Simulation summary

Q: What does GGA-PBE give for KLiTa2O6 [R32]?
A: The formation energy is -2.8 eV atom⁻¹.